DFT results

Formula	Space group	System	Functional	Work function [eV]
CsCl-type ScRu	-	(100) slab, top layer Ru, then Sc	DFT-r2SCAN	4.39
WMo₂Al	Ama2, #40	(011) slab, top layer a half layer of Mo, then WMoAl	DFT-r2SCAN	4.32